DFT results

AuRb$_{3}$C$_{4}$N$_{4}$ (space group #161), same cell size and shape as K$_{3}$AuC$_{4}$N$_{4}$; DFT (r2SCAN); softest optical mode frequency at q = 0 (negative if unstable) 28.59 cm⁻¹; mean high-frequency relative permittivity 2.708; n$_{∞}$ (orientational average) 1.646; optical birefringence (extraordinary minus ordinary) -0.016
D022 VNi3 (space group I4/mmm), -0.8% uniaxial strain along [001]; DFT (PBEsol); softest optical mode frequency at q = 0 (negative if unstable) 216.4 cm⁻¹
IrBaF$_{6}$ (space group #166); SevenNet-0 (machine-learned potential); softest optical mode frequency at q = 0 (negative if unstable) -53.66 cm⁻¹
WNbTa$_{4}$ (space group #12), biaxially strained by +0.8% in the (010) plane; DFT (PBEsol); softest optical mode frequency at q = 0 (negative if unstable) 107.8 cm⁻¹
PtRhIr$_{2}$ (space group #119); DFT (PBEsol); softest optical mode frequency at q = 0 (negative if unstable) 138.1 cm⁻¹; phonon contribution to the basal-plane electrical resistivity at 300 K 6.718 μΩ-cm; phonon-limited electrical resistivity ρ$_{c}$ at 300 K 11.18 μΩ-cm; electron-phonon interaction constant lambda 0.365; electron mean free path at 300 K 7.070 nm
perovskite AlTi$_{3}$C; HSEsol; softest optical mode frequency at q = 0 (negative if unstable) 222.4 cm⁻¹
Cd$_{2}$TlKF$_{4}$Cl$_{2}$ (space group #107), external pressure of 1 GPa; DFT (r2SCAN); softest optical mode frequency at q = 0 (negative if unstable) 54.09 cm⁻¹
Ga$_{6}$P$_{5}$As (space group #25); DFT (PBEsol); softest optical mode frequency at q = 0 (negative if unstable) 65.99 cm⁻¹; direction-averaged lattice contribution to the thermal conductivity at 300 K 44.77 W/(m K); lattice thermal conductivity (κ$_{xx}$ + κ$_{yy}$ + κ$_{zz}$)/3 at 300 K with one isotope per element 46.57 W/(m K)
AuBa$_{2}$Sb (space group #123); PET-OMat-S (machine-learned potential); softest optical mode frequency at q = 0 (negative if unstable) 12.52 cm⁻¹
ordered Sn$_{0.25}$Si$_{0.75}$ (space group #164), same cell size and shape as GeSi$_{3}$; hybrid DFT (HSE06); softest optical mode frequency at q = 0 (negative if unstable) 33.25 cm⁻¹
KLaSrSSe$_{2}$ (space group #63); hybrid DFT (HSE06); softest optical mode frequency at q = 0 (negative if unstable) 36.02 cm⁻¹
ordered In$_{2.5}$Ga$_{0.5}$PBi$_{2}$ (space group #5), same cell size and shape as In$_{5}$GaAs$_{2}$Bi$_{4}$; DFT (r2SCAN); softest optical mode frequency at q = 0 (negative if unstable) 29.53 cm⁻¹
Sn3GeO8 (space group P-4m2), at 10 GPa; DFT (PBEsol); softest optical mode frequency at q = 0 (negative if unstable) 41.31 cm⁻¹; mean high-frequency relative permittivity 4.032; n$_{∞}$ (orientational average) 2.008; optical birefringence (extraordinary minus ordinary) 0.012
Al$_{2}$Ga$_{2}$Sc$_{3}$N$_{7}$ (space group #166), same cell size and shape as Sc$_{3}$In$_{2}$Al$_{2}$N$_{7}$; hybrid DFT (HSE06); softest optical mode frequency at q = 0 (negative if unstable) -116.9 cm⁻¹
CS$_{14}$ (space group #166); rVV10; softest optical mode frequency at q = 0 (negative if unstable) 34.91 cm⁻¹
Pb$_{7}$STe$_{6}$ (space group #166); DFT (PBEsol); softest optical mode frequency at q = 0 (negative if unstable) 23.17 cm⁻¹
ZnSiO$_{3}$ ilmenite, uniaxially strained by -2.25% along [1$\bar{1}$00], zero transverse strain; hybrid DFT (HSE06); softest optical mode frequency at q = 0 (negative if unstable) 152.4 cm⁻¹
Li$_{5}$NCl$_{2}$ (space group #166); DFT (PBEsol); softest optical mode frequency at q = 0 (negative if unstable) 104.8 cm⁻¹; direction-averaged lattice contribution to the thermal conductivity at 300 K 2.441 W/(m K); phonon thermal conductivity perpendicular to the c-axis at 300 K 2.764 W/(m K); κ$_{ph}$ ∥ c at 300 K 1.796 W/(m K); lattice thermal conductivity (κ$_{xx}$ + κ$_{yy}$ + κ$_{zz}$)/3 at 300 K with one isotope per element 2.466 W/(m K)
SnCsFBr$_{2}$ (space group #11), external pressure of 6 GPa; HSE03+SOC; softest optical mode frequency at q = 0 (negative if unstable) 47.53 cm⁻¹
AlZrSc (space group #129); DFT (PBEsol); softest optical mode frequency at q = 0 (negative if unstable) 81.61 cm⁻¹; phonon contribution to the basal-plane electrical resistivity at 300 K 32.19 μΩ-cm; phonon-limited electrical resistivity ρ$_{c}$ at 300 K 101.4 μΩ-cm; electron-phonon interaction constant lambda 0.325; electron mean free path at 300 K 4.716 nm
YHOSe (space group P21/m), -4.5% biaxial strain in the (001) plane; DFT (PBEsol); softest optical mode frequency at q = 0 (negative if unstable) 86.68 cm⁻¹
ordered In$_{0.5}$Ga$_{0.5}$P$_{0.5}$Sb$_{0.5}$ (space group #156), biaxially strained by -1% in the (0001) plane; DFT (r2SCAN); softest optical mode frequency at q = 0 (negative if unstable) 41.10 cm⁻¹
SnZrHfS$_{6}$ (space group #8); rVV10; softest optical mode frequency at q = 0 (negative if unstable) 47.89 cm⁻¹
CuHfSc$_{2}$ (space group #123), -1% axial strain in the [001] direction; DFT (r2SCAN); softest optical mode frequency at q = 0 (negative if unstable) 103.2 cm⁻¹
HfSSe (space group #12); r²SCAN+rVV10; softest optical mode frequency at q = 0 (negative if unstable) 55.11 cm⁻¹
Mg3ZnGe8 (space group R-3m); DFT (PBEsol); softest optical mode frequency at q = 0 (negative if unstable) -52.87 cm⁻¹
SrCu4P2 (space group R-3m); DFT (r2SCAN); softest optical mode frequency at q = 0 (negative if unstable) 67.97 cm⁻¹
HfS$_{3}$ (space group #11), shear strain of +3.6% between the [100] and [010] directions; rVV10; softest optical mode frequency at q = 0 (negative if unstable) 67.62 cm⁻¹
Ca2ZnO3 (space group Cmc21); DFT (PBEsol); softest optical mode frequency at q = 0 (negative if unstable) 122.7 cm⁻¹; mean high-frequency relative permittivity 3.708; direction-averaged lattice contribution to the thermal conductivity at 300 K 10.58 W/(m K); lattice thermal conductivity (κ$_{xx}$ + κ$_{yy}$ + κ$_{zz}$)/3 at 300 K with one isotope per element 10.76 W/(m K); n$_{∞}$ (orientational average) 1.926
AlNb$_{2}$Ta (space group #123); DFT (PBEsol); softest optical mode frequency at q = 0 (negative if unstable) 153.8 cm⁻¹; phonon contribution to the basal-plane electrical resistivity at 300 K 28.93 μΩ-cm; phonon-limited electrical resistivity ρ$_{c}$ at 300 K 26.33 μΩ-cm; electron-phonon interaction constant lambda 0.439; electron mean free path at 300 K 5.161 nm
ordered SrS$_{0.5}$Te$_{0.5}$ (space group #123), same cell size and shape as Ba$_{2}$STe; vdW-DF-C09; softest optical mode frequency at q = 0 (negative if unstable) -42.23 cm⁻¹
Hf$_{6}$N$_{2}$O (space group #162), external pressure of 7.5 GPa; DFT (PBEsol); softest optical mode frequency at q = 0 (negative if unstable) 101.6 cm⁻¹